r2SCAN+rVV10 run on ScAgP2S6 (P-31c, trigonal) (remark: without LO-TO splitting) finished: highest optical phonon frequency at Γ = 567 cm-1
phonons alone in r2SCAN, at 300 K run on alpha-Al3Y finished: mean free path of conduction electrons at 300 K with the r2SCAN meta-GGA = 12.5 nm
an optimally tuned hybrid with spin-orbit coupling run on CuK2P (Cmcm, orthorhombic) finished: calculated bandgap energy = 2.2 eV
r2SCAN run on Na2Tl (P-3m1) finished: formation enthalpy = -0.1 eV atom⁻¹